DFT results

formula & case & functional & remark & q_Hf (IAO, ground state) [e] \\
\hline
amorphous HfO$_{2}$ film on amorphous Al$_{2}$O$_{3}$ & Hf atom (bonded to 7 O at 1.97 to 2.50 Å; 3.4 Å from the defect's centre; 1.0 Å into the amorphous HfO2 from the interface) at interstitial H (charge +1; 1.9 Å into the amorphous Al2O3 from the interface) in a stack & DFT-HSE06 & one small model of the interface & 1.58 \\